Calculated properties

| Formula | Space group | System | Theory | Remark | Result |
|---|---|---|---|---|---|
| indium phosphide | F-43m, No. 216 | (110) biaxial tension, equal in-plane strains, zero out-of-plane normal stress | r²SCAN | not checked against measurements | first-peak true stress of the perfect crystal in biaxial tension 11.8 GPa; biaxial engineering strain at peak stress 18 %; ideal strength normalized by the biaxial modulus 0.088 |
| exchange reaction Pt(CH3)2(CO)2(g) + BH3(g) → PtH(CH3)(CO)2(g) + BH2CH3(g) | - | - | transition-state theory with Eckart tunneling on PBE0-D3(BJ)//ωB97X-D3(BJ) | not checked against measurements; overstated, as the saddle lies below the reactants | log₁₀[k∞(100 °C)/(cm³ molec⁻¹ s⁻¹)] -13.7; log₁₀[k∞(200 °C)/(cm³ molec⁻¹ s⁻¹)] -13.6; log₁₀[k∞(300 °C)/(cm³ molec⁻¹ s⁻¹)] -13.6; log₁₀[k∞(400 °C)/(cm³ molec⁻¹ s⁻¹)] -13.5 |
| gaseous AsCl2(OEt) | - | name: dichloro(ethoxy)arsine | r2SCAN-D4//ωB97X-D3(BJ) | not checked against measurements | IE_v 10.18 eV; adiabatic electron affinity 1.43 eV; vertical detachment energy of the anion 3.22 eV |
| gaseous SiHCl3 | - | - | PBE0-D3(BJ) | - | Si–Cl distance 2.03 Å; Si–H distance 1.47 Å |
| bare W(110) | - | acetic acid adsorbed, 1.13 nm² cell | transition-state theory on optB88-vdW//r2SCAN+rVV10 | not checked against measurements; the adsorbed molecule has a nearly broken bond | activation energy of non-dissociative desorption at 250 °C (Arrhenius) 1.79 eV; log10 of the molecular desorption rate constant in s⁻¹ at 150 °C -2.5; log10 of the molecular desorption rate constant in s⁻¹ at 250 °C 1.6; log10 of the molecular desorption rate constant in s⁻¹ at 350 °C 4.4; log10 of the molecular desorption rate constant in s⁻¹ at 450 °C 6.3 |
| pentatungsten trisilicide | I4/mcm, No. 140 | tungsten self-interstitial, displacing one Si atom from its lattice site | RPBE + dilute-defect thermodynamics | not checked against measurements; may not be converged with the cell's size | effective defect formation energy in the stoichiometric compound at low temperature 5.09 eV |
| amorphous InGaZnO4 with 6.9 OH per nm² | - | tetrakis(dimethylamido)hafnium adsorbed on a full inhibitor layer of aniline (bound by aniline + OH* → C6H6N* + H2O; 4.3 per nm²), 1.16 nm² cell, gas at 10 Pa | transition-state theory on rev-vdW-DF2//r2SCAN+rVV10 | not checked against measurements; one patch of a glass that a learned potential made; the slab has a lower form; with estimated vibrations | log10 θeq of the intact molecule at 250 °C, neglecting reactions -9.4 |
| breakdown of IrO(CH2CHCHCH2) already adsorbed on iridium (211) into IrO* and CH2CHCHCH2* | - | - | RPBE//rev-vdW-DF2 | the barrier may be far too high, as the path may not begin at the reactant's lowest pose | forward barrier Ea,fwd, referenced to the adsorbed reactant 0.49 eV |
| wurtzite gallium nitride | P63mc, No. 186 | defect pair of nitrogen-site fluorine and a gallium-site vacancy, charge 0, spin 1/2, about C1 symmetry, nucleus: N with 3 Ga at 1.92 to 1.93 Å, with the most spin | PBEsol on HSE06 geometries | - | ¹⁴N isotropic hyperfine coupling constant 23.3 MHz; axial part b of the ¹⁴N hyperfine interaction (A∥ = a_iso + 2b) 27.7 MHz; ¹⁴N nuclear quadrupole coupling constant 2.18 MHz; N↑ − N↓ in the atom's Voronoi cell 0.611 electrons |
| the reaction CHC(O)CF2O* → CHC(O)CFO* + F* on Cu(111) | - | - | harmonic transition-state theory on rev-vdW-DF2 | this method missed its lab check on barriers | base-10 logarithm of the forward reaction rate constant in s⁻¹ at 200 °C 11.2; base-10 logarithm of the forward reaction rate constant in s⁻¹ at 300 °C 11.5; base-10 logarithm of the forward reaction rate constant in s⁻¹ at 400 °C 11.7; common logarithm of the rate constant of the back reaction in s⁻¹ per site, at 300 °C and unit coverages 5.7 |
| rutile SnO2 | P42/mnm | vacancy of Sn, charge -1, spin 1/2, about C1 symmetry, nucleus: Sn with 6 O at 2.04 to 2.09 Å, 4.13 Å from the atom with the most spin | PBEsol on HSE06 geometries | the state is in doubt | N↑ − N↓ in the atom's Voronoi cell 0.001 electrons |
| non-crystalline In-Zn oxide of metal composition In:Zn = 1:1 | - | O atom (neighbours Zn at 1.99 Å (which has 4 O), In at 2.22 Å (5 O), In at 2.24 Å (6 O), In at 2.24 Å (6 O); 2.52 Å from the defect) with the most spin in its sphere at interstitial H (charge 0; as H on metal; nearest metals Zn at 1.7 Å, Zn at 1.8 Å, In at 2.4 Å, Zn at 3.2 Å and In at 3.3 Å) | r²SCAN | a learned potential made the glass; the structure isn't a minimum in HSE06; this form is never the stable one in HSE06 | isotropic hyperfine interaction constant of the ¹⁷O nucleus -29.2 MHz; smallest-magnitude ¹⁷O A-tensor principal component -3.0 MHz; principal ¹⁷O hyperfine coupling constant of intermediate magnitude -3.4 MHz; principal ¹⁷O HFCC (largest in magnitude) -81.3 MHz |